PbIn4AgNa (space group P4/nmm, no. 129) by r2SCAN+rVV10 => formation energy -0.10 eV/atom
Zn2SrP2 (space group Pnma, no. 62) by r2SCAN meta-GGA => net magnetization 0.00 Bohr magnetons per atom
BaSiH2 (space group Pnma) by HSE06 hybrid DFT => calculated E_gap 0.46 eV
TiNb16Cu (space group P-31m) by r2SCAN meta-GGA (remark: the magnetic order is undecided) => maximum on-site magnetic moment 0.48 μB, μ0M 0.04 T, Fermi-level spin polarization magnitude 1 %, energy gain of the FM state over the most stable alternative spin configuration 0.1 meV per magnetic atom